At the Boltzmann equation in PET-MAD, on a structure that the potential relaxed and DFT didn't level, tetragonal Ba<sub>4</sub>NSbSe in I4mm (temperature: 300) shows a relative coherence contribution to the lattice thermal conductivity at room temperature (BTE, machine-learned potential) of 14.91 %, a relative contribution of four-phonon processes to the scattering of heat-carrying modes at room temperature, from the Boltzmann transport equation with a machine-learned potential of 12.8 %, a thermal-conductivity-weighted median phonon mean free path at room temperature from the BTE with a machine-learning interatomic potential of 3.5 nm, a κ<sub>lat</sub> (a axis, 300 K, MLIP-BTE) of 1.04 W/mK, a MLIP-based phonon thermal conductivity in the b direction at room temperature from Boltzmann transport theory of 1.04 W/mK and a κ<sub>ph</sub> ∥ c (300 K, BTE, ML potential) of 0.57 W/mK. At the Boltzmann equation in PET-MAD, on a structure that the potential relaxed and DFT didn't level, tetragonal BeP<sub>2</sub>Si in I-42d (temperature: 300) shows a relative coherence contribution to the lattice thermal conductivity at room temperature (BTE, machine-learned potential) of 0.39 %, a relative contribution of four-phonon processes to the scattering of heat-carrying modes at room temperature, from the Boltzmann transport equation with a machine-learned potential of 6.0 %, a thermal-conductivity-weighted median phonon mean free path at room temperature from the BTE with a machine-learning interatomic potential of 637.3 nm, a κ<sub>lat</sub> (a axis, 300 K, MLIP-BTE) of 130.22 W/mK, a MLIP-based phonon thermal conductivity in the b direction at room temperature from Boltzmann transport theory of 130.22 W/mK and a κ<sub>ph</sub> ∥ c (300 K, BTE, ML potential) of 120.56 W/mK. At the Boltzmann equation in PET-MAD, on a structure that the potential relaxed and DFT didn't level, Ga4SnTe9 in P4 (temperature: 300) shows a relative coherence contribution to the lattice thermal conductivity at room temperature (BTE, machine-learned potential) of 4.40 %, a relative contribution of four-phonon processes to the scattering of heat-carrying modes at room temperature, from the Boltzmann transport equation with a machine-learned potential of 8.8 %, a thermal-conductivity-weighted median phonon mean free path at room temperature from the BTE with a machine-learning interatomic potential of 43.4 nm, a κ<sub>lat</sub> (a axis, 300 K, MLIP-BTE) of 1.32 W/mK, a MLIP-based phonon thermal conductivity in the b direction at room temperature from Boltzmann transport theory of 1.32 W/mK and a κ<sub>ph</sub> ∥ c (300 K, BTE, ML potential) of 2.21 W/mK. At the Boltzmann equation in PET-MAD, on a structure that the potential relaxed and DFT didn't level, cubic Cu<sub>3</sub>Se<sub>2</sub>TaTe<sub>2</sub> in F-43m (temperature: 300) shows a relative coherence contribution to the lattice thermal conductivity at room temperature (BTE, machine-learned potential) of 2.30 %, a relative contribution of four-phonon processes to the scattering of heat-carrying modes at room temperature, from the Boltzmann transport equation with a machine-learned potential of 10.0 %, a thermal-conductivity-weighted median phonon mean free path at room temperature from the BTE with a machine-learning interatomic potential of 129.7 nm, a κ<sub>lat</sub> (a axis, 300 K, MLIP-BTE) of 4.54 W/mK, a MLIP-based phonon thermal conductivity in the b direction at room temperature from Boltzmann transport theory of 4.54 W/mK and a κ<sub>ph</sub> ∥ c (300 K, BTE, ML potential) of 4.54 W/mK. According to Boltzmann equation in PET-MAD, on a structure that the potential relaxed and DFT didn't, Cd3Sb2O8 in I41/a (temperature: 300) has a relative coherence contribution to the lattice thermal conductivity at room temperature (BTE, machine-learned potential) of 35.96 %, a relative contribution of four-phonon processes to the scattering of heat-carrying modes at room temperature, from the Boltzmann transport equation with a machine-learned potential of 12.9 %, a thermal-conductivity-weighted median phonon mean free path at room temperature from the BTE with a machine-learning interatomic potential of 24.2 nm, a κ<sub>lat</sub> (a axis, 300 K, MLIP-BTE) of 1.52 W/mK, a MLIP-based phonon thermal conductivity in the b direction at room temperature from Boltzmann transport theory of 1.52 W/mK and a κ<sub>ph</sub> ∥ c (300 K, BTE, ML potential) of 1.56 W/mK. At the Boltzmann equation in PET-MAD, on a structure that the potential relaxed and DFT didn't level, cubic GePtTi in F-43m (temperature: 300) shows a relative coherence contribution to the lattice thermal conductivity at room temperature (BTE, machine-learned potential) of 0.59 %, a relative contribution of four-phonon processes to the scattering of heat-carrying modes at room temperature, from the Boltzmann transport equation with a machine-learned potential of 4.5 %, a thermal-conductivity-weighted median phonon mean free path at room temperature from the BTE with a machine-learning interatomic potential of 272.7 nm, a κ<sub>lat</sub> (a axis, 300 K, MLIP-BTE) of 26.83 W/mK, a MLIP-based phonon thermal conductivity in the b direction at room temperature from Boltzmann transport theory of 26.83 W/mK and a κ<sub>ph</sub> ∥ c (300 K, BTE, ML potential) of 26.83 W/mK. According to Boltzmann equation in PET-MAD, on a structure that the potential relaxed and DFT didn't, monoclinic O<sub>12</sub>W<sub>3</sub>Y<sub>2</sub> in P2<sub>1</sub>/c (temperature: 300) has a relative coherence contribution to the lattice thermal conductivity at room temperature (BTE, machine-learned potential) of 58.00 %, a relative contribution of four-phonon processes to the scattering of heat-carrying modes at room temperature, from the Boltzmann transport equation with a machine-learned potential of 4.0 %, a thermal-conductivity-weighted median phonon mean free path at room temperature from the BTE with a machine-learning interatomic potential of 2.3 nm, a κ<sub>lat</sub> (a axis, 300 K, MLIP-BTE) of 1.00 W/mK, a MLIP-based phonon thermal conductivity in the b direction at room temperature from Boltzmann transport theory of 1.03 W/mK and a κ<sub>ph</sub> ∥ c (300 K, BTE, ML potential) of 0.83 W/mK. At the Boltzmann equation in PET-MAD, on a structure that the potential relaxed and DFT didn't level, LaAlTeO6 in P312 (temperature: 300) shows a relative coherence contribution to the lattice thermal conductivity at room temperature (BTE, machine-learned potential) of 2.39 %, a relative contribution of four-phonon processes to the scattering of heat-carrying modes at room temperature, from the Boltzmann transport equation with a machine-learned potential of 3.6 %, a thermal-conductivity-weighted median phonon mean free path at room temperature from the BTE with a machine-learning interatomic potential of 32.5 nm, a κ<sub>lat</sub> (a axis, 300 K, MLIP-BTE) of 8.69 W/mK, a MLIP-based phonon thermal conductivity in the b direction at room temperature from Boltzmann transport theory of 8.69 W/mK and a κ<sub>ph</sub> ∥ c (300 K, BTE, ML potential) of 8.00 W/mK. At the Boltzmann equation in PET-MAD, on a structure that the potential relaxed and DFT didn't level, tetragonal CuInMg<sub>2</sub>Te<sub>4</sub> in I-42m (temperature: 300) shows a relative coherence contribution to the lattice thermal conductivity at room temperature (BTE, machine-learned potential) of 0.79 %, a relative contribution of four-phonon processes to the scattering of heat-carrying modes at room temperature, from the Boltzmann transport equation with a machine-learned potential of 17.0 %, a thermal-conductivity-weighted median phonon mean free path at room temperature from the BTE with a machine-learning interatomic potential of 162.5 nm, a κ<sub>lat</sub> (a axis, 300 K, MLIP-BTE) of 9.23 W/mK, a MLIP-based phonon thermal conductivity in the b direction at room temperature from Boltzmann transport theory of 9.23 W/mK and a κ<sub>ph</sub> ∥ c (300 K, BTE, ML potential) of 7.82 W/mK. According to Boltzmann equation in PET-MAD, on a structure that the potential relaxed and DFT didn't, monoclinic Cs<sub>3</sub>CuSeSiTe<sub>3</sub> in Cm (temperature: 300) has a relative coherence contribution to the lattice thermal conductivity at room temperature (BTE, machine-learned potential) of 19.55 %, a relative contribution of four-phonon processes to the scattering of heat-carrying modes at room temperature, from the Boltzmann transport equation with a machine-learned potential of 14.4 %, a thermal-conductivity-weighted median phonon mean free path at room temperature from the BTE with a machine-learning interatomic potential of 11.9 nm, a κ<sub>lat</sub> (a axis, 300 K, MLIP-BTE) of 0.34 W/mK, a MLIP-based phonon thermal conductivity in the b direction at room temperature from Boltzmann transport theory of 0.26 W/mK and a κ<sub>ph</sub> ∥ c (300 K, BTE, ML potential) of 0.44 W/mK. According to Boltzmann equation in PET-MAD, on a structure that the potential relaxed and DFT didn't, monoclinic NSbSe<sub>2</sub>Th in P2<sub>1</sub>/m (temperature: 300) has a relative coherence contribution to the lattice thermal conductivity at room temperature (BTE, machine-learned potential) of 4.62 %, a relative contribution of four-phonon processes to the scattering of heat-carrying modes at room temperature, from the Boltzmann transport equation with a machine-learned potential of 8.4 %, a thermal-conductivity-weighted median phonon mean free path at room temperature from the BTE with a machine-learning interatomic potential of 7.9 nm, a κ<sub>lat</sub> (a axis, 300 K, MLIP-BTE) of 4.34 W/mK, a MLIP-based phonon thermal conductivity in the b direction at room temperature from Boltzmann transport theory of 5.65 W/mK and a κ<sub>ph</sub> ∥ c (300 K, BTE, ML potential) of 0.56 W/mK. At the Boltzmann equation in PET-MAD, on a structure that the potential relaxed and DFT didn't level, MgGa2GeN4 in I-4 (temperature: 300) shows a relative coherence contribution to the lattice thermal conductivity at room temperature (BTE, machine-learned potential) of 0.21 %, a relative contribution of four-phonon processes to the scattering of heat-carrying modes at room temperature, from the Boltzmann transport equation with a machine-learned potential of 2.1 %, a thermal-conductivity-weighted median phonon mean free path at room temperature from the BTE with a machine-learning interatomic potential of 266.6 nm, a κ<sub>lat</sub> (a axis, 300 K, MLIP-BTE) of 83.71 W/mK, a MLIP-based phonon thermal conductivity in the b direction at room temperature from Boltzmann transport theory of 83.71 W/mK and a κ<sub>ph</sub> ∥ c (300 K, BTE, ML potential) of 82.86 W/mK. At the Boltzmann equation in PET-OMat, on a structure that the potential relaxed and DFT didn't level, orthorhombic CuLi<sub>2</sub>O<sub>2</sub> in Immm (temperature: 300) shows a relative coherence contribution to the lattice thermal conductivity at room temperature (BTE, machine-learned potential) of 2.00 %, a relative contribution of four-phonon processes to the scattering of heat-carrying modes at room temperature, from the Boltzmann transport equation with a machine-learned potential of 6.0 %, a thermal-conductivity-weighted median phonon mean free path at room temperature from the BTE with a machine-learning interatomic potential of 23.2 nm, a κ<sub>lat</sub> (a axis, 300 K, MLIP-BTE) of 11.82 W/mK, a MLIP-based phonon thermal conductivity in the b direction at room temperature from Boltzmann transport theory of 22.64 W/mK and a κ<sub>ph</sub> ∥ c (300 K, BTE, ML potential) of 13.64 W/mK. According to Boltzmann equation in PET-MAD, on a structure that the potential relaxed and DFT didn't, RhIrS3 in R-3 (temperature: 300) has a relative coherence contribution to the lattice thermal conductivity at room temperature (BTE, machine-learned potential) of 0.46 %, a relative contribution of four-phonon processes to the scattering of heat-carrying modes at room temperature, from the Boltzmann transport equation with a machine-learned potential of 1.8 %, a thermal-conductivity-weighted median phonon mean free path at room temperature from the BTE with a machine-learning interatomic potential of 128.5 nm, a κ<sub>lat</sub> (a axis, 300 K, MLIP-BTE) of 20.00 W/mK, a MLIP-based phonon thermal conductivity in the b direction at room temperature from Boltzmann transport theory of 20.00 W/mK and a κ<sub>ph</sub> ∥ c (300 K, BTE, ML potential) of 17.02 W/mK. According to Boltzmann equation in PET-MAD, on a structure that the potential relaxed and DFT didn't, CsRbHfO3 in C2/c (temperature: 300) has a relative coherence contribution to the lattice thermal conductivity at room temperature (BTE, machine-learned potential) of 25.00 %, a relative contribution of four-phonon processes to the scattering of heat-carrying modes at room temperature, from the Boltzmann transport equation with a machine-learned potential of 13.0 %, a thermal-conductivity-weighted median phonon mean free path at room temperature from the BTE with a machine-learning interatomic potential of 3.0 nm, a κ<sub>lat</sub> (a axis, 300 K, MLIP-BTE) of 0.77 W/mK, a MLIP-based phonon thermal conductivity in the b direction at room temperature from Boltzmann transport theory of 0.87 W/mK and a κ<sub>ph</sub> ∥ c (300 K, BTE, ML potential) of 1.84 W/mK. According to Boltzmann equation in PET-MAD, on a structure that the potential relaxed and DFT didn't, rhombohedral KO<sub>4</sub>ScZn<sub>2</sub> in R-3m (temperature: 300) has a relative coherence contribution to the lattice thermal conductivity at room temperature (BTE, machine-learned potential) of 2.11 %, a relative contribution of four-phonon processes to the scattering of heat-carrying modes at room temperature, from the Boltzmann transport equation with a machine-learned potential of 7.4 %, a thermal-conductivity-weighted median phonon mean free path at room temperature from the BTE with a machine-learning interatomic potential of 26.6 nm, a κ<sub>lat</sub> (a axis, 300 K, MLIP-BTE) of 17.36 W/mK, a MLIP-based phonon thermal conductivity in the b direction at room temperature from Boltzmann transport theory of 17.36 W/mK and a κ<sub>ph</sub> ∥ c (300 K, BTE, ML potential) of 5.32 W/mK. According to Boltzmann equation in PET-OMat, on a structure that the potential relaxed and DFT didn't, rhombohedral Al<sub>2</sub>GeNiO<sub>6</sub> in R3 (temperature: 300) has a relative coherence contribution to the lattice thermal conductivity at room temperature (BTE, machine-learned potential) of 2.90 %, a relative contribution of four-phonon processes to the scattering of heat-carrying modes at room temperature, from the Boltzmann transport equation with a machine-learned potential of 2.3 %, a thermal-conductivity-weighted median phonon mean free path at room temperature from the BTE with a machine-learning interatomic potential of 50.7 nm, a κ<sub>lat</sub> (a axis, 300 K, MLIP-BTE) of 14.14 W/mK, a MLIP-based phonon thermal conductivity in the b direction at room temperature from Boltzmann transport theory of 14.14 W/mK and a κ<sub>ph</sub> ∥ c (300 K, BTE, ML potential) of 13.05 W/mK. According to Boltzmann equation in PET-MAD, on a structure that the potential relaxed and DFT didn't, Mg2AlNbO6 in R3 (temperature: 300) has a relative coherence contribution to the lattice thermal conductivity at room temperature (BTE, machine-learned potential) of 5.00 %, a relative contribution of four-phonon processes to the scattering of heat-carrying modes at room temperature, from the Boltzmann transport equation with a machine-learned potential of 3.0 %, a thermal-conductivity-weighted median phonon mean free path at room temperature from the BTE with a machine-learning interatomic potential of 37.6 nm, a κ<sub>lat</sub> (a axis, 300 K, MLIP-BTE) of 8.80 W/mK, a MLIP-based phonon thermal conductivity in the b direction at room temperature from Boltzmann transport theory of 8.80 W/mK and a κ<sub>ph</sub> ∥ c (300 K, BTE, ML potential) of 8.14 W/mK. At the Boltzmann equation in PET-MAD, on a structure that the potential relaxed and DFT didn't level, hexagonal AsLiSr in P-6m2 (temperature: 300, grain: 50) shows a relative coherence contribution to the lattice thermal conductivity at room temperature (BTE, machine-learned potential) of 1.08 %, a relative contribution of four-phonon processes to the scattering of heat-carrying modes at room temperature, from the Boltzmann transport equation with a machine-learned potential of 27.8 %, a thermal-conductivity-weighted median phonon mean free path at room temperature from the BTE with a machine-learning interatomic potential of 15.9 nm, a κ<sub>lat</sub> (a axis, 300 K, MLIP-BTE) of 4.12 W/mK, a MLIP-based phonon thermal conductivity in the b direction at room temperature from Boltzmann transport theory of 4.12 W/mK and a κ<sub>ph</sub> ∥ c (300 K, BTE, ML potential) of 4.70 W/mK. According to Boltzmann equation in PET-MAD, on a structure that the potential relaxed and DFT didn't, orthorhombic Cs<sub>3</sub>Te<sub>3</sub>Tl in Cmce (temperature: 300) has a relative coherence contribution to the lattice thermal conductivity at room temperature (BTE, machine-learned potential) of 32.17 %, a relative contribution of four-phonon processes to the scattering of heat-carrying modes at room temperature, from the Boltzmann transport equation with a machine-learned potential of 14.8 %, a thermal-conductivity-weighted median phonon mean free path at room temperature from the BTE with a machine-learning interatomic potential of 8.8 nm, a κ<sub>lat</sub> (a axis, 300 K, MLIP-BTE) of 0.25 W/mK, a MLIP-based phonon thermal conductivity in the b direction at room temperature from Boltzmann transport theory of 0.24 W/mK and a κ<sub>ph</sub> ∥ c (300 K, BTE, ML potential) of 0.26 W/mK. According to Boltzmann equation in PET-OMat, on a structure that the potential relaxed and DFT didn't, tetragonal MgNiO<sub>2</sub> in P4/mmm (temperature: 300) has a relative coherence contribution to the lattice thermal conductivity at room temperature (BTE, machine-learned potential) of 1.08 %, a relative contribution of four-phonon processes to the scattering of heat-carrying modes at room temperature, from the Boltzmann transport equation with a machine-learned potential of 7.9 %, a thermal-conductivity-weighted median phonon mean free path at room temperature from the BTE with a machine-learning interatomic potential of 193.6 nm, a κ<sub>lat</sub> (a axis, 300 K, MLIP-BTE) of 32.80 W/mK, a MLIP-based phonon thermal conductivity in the b direction at room temperature from Boltzmann transport theory of 32.80 W/mK and a κ<sub>ph</sub> ∥ c (300 K, BTE, ML potential) of 30.58 W/mK. According to Boltzmann equation in PET-MAD, on a structure that the potential relaxed and DFT didn't, BeAl2O4 in Pnma (temperature: 300) has a relative coherence contribution to the lattice thermal conductivity at room temperature (BTE, machine-learned potential) of 2.70 %, a relative contribution of four-phonon processes to the scattering of heat-carrying modes at room temperature, from the Boltzmann transport equation with a machine-learned potential of 3.3 %, a thermal-conductivity-weighted median phonon mean free path at room temperature from the BTE with a machine-learning interatomic potential of 43.5 nm, a κ<sub>lat</sub> (a axis, 300 K, MLIP-BTE) of 18.73 W/mK, a MLIP-based phonon thermal conductivity in the b direction at room temperature from Boltzmann transport theory of 28.65 W/mK and a κ<sub>ph</sub> ∥ c (300 K, BTE, ML potential) of 30.97 W/mK. Experiment gives it a thermal conductivity of 23 W/(m K) (olivine, single crystal) and a thermal conductivity of 23 W/(m K) (single crystal, undoped). According to Boltzmann equation in PET-MAD, on a structure that the potential relaxed and DFT didn't, monoclinic Ag<sub>2</sub>CdNiO<sub>4</sub> in P2/c (temperature: 300) has a relative coherence contribution to the lattice thermal conductivity at room temperature (BTE, machine-learned potential) of 3.65 %, a relative contribution of four-phonon processes to the scattering of heat-carrying modes at room temperature, from the Boltzmann transport equation with a machine-learned potential of 9.2 %, a thermal-conductivity-weighted median phonon mean free path at room temperature from the BTE with a machine-learning interatomic potential of 41.9 nm, a κ<sub>lat</sub> (a axis, 300 K, MLIP-BTE) of 10.53 W/mK, a MLIP-based phonon thermal conductivity in the b direction at room temperature from Boltzmann transport theory of 3.51 W/mK and a κ<sub>ph</sub> ∥ c (300 K, BTE, ML potential) of 4.53 W/mK. At the Boltzmann equation in PET-OMat, on a structure that the potential relaxed and DFT didn't level, CdMnSnO4 in P4122 (temperature: 300, grain: 50) shows a relative coherence contribution to the lattice thermal conductivity at room temperature (BTE, machine-learned potential) of 5.96 %, a relative contribution of four-phonon processes to the scattering of heat-carrying modes at room temperature, from the Boltzmann transport equation with a machine-learned potential of 4.6 %, a thermal-conductivity-weighted median phonon mean free path at room temperature from the BTE with a machine-learning interatomic potential of 128.1 nm, a κ<sub>lat</sub> (a axis, 300 K, MLIP-BTE) of 6.33 W/mK, a MLIP-based phonon thermal conductivity in the b direction at room temperature from Boltzmann transport theory of 6.33 W/mK and a κ<sub>ph</sub> ∥ c (300 K, BTE, ML potential) of 8.03 W/mK.